Task: estimate the r2SCAN+rVV10 with HSE06 band edges result for a film of Ag(110) (Fm3̄m) on GaSb(110) (F4̄3m), fit 4 (remark: this method failed a lab check: a barrier's change between two metals on one substrate).
Answer: n-type Schottky barrier height 0.534 eV and p-type Schottky barrier height 0.0804 eV
Experimentally, Ag on GaSb has a Schottky barrier for electrons of 0.45 eV (300 K, n-type, highest reported value).